DFT results

BeMnF6 (C2) was studied in the RPA on a reaction (on r2SCAN's orbitals, with some energies from r2SCAN) (remark: with the correction of another form of a product), where its RPA average voltage vs. Li down to 1.5 V equals 3.51 V. CaSn2O4 (Imma) was studied in the RPA on a reaction (on r2SCAN's orbitals, with some energies from r2SCAN) (remark: from its rivals), where its RPA average voltage vs. Li down to 1.5 V equals 1.89 V. FePO4 (C2221) (reaction: cathode_Li) was studied in the RPA on a reaction (on r2SCAN's orbitals, with some energies from r2SCAN) (remark: from its rivals), where its RPA average voltage vs. Li down to 1.5 V equals 2.82 V.